Computed values

DFT (PBEsol) run on InCo3Mg2 (Cmmm, No. 65) finished: volume = 13.7 Å³ per atom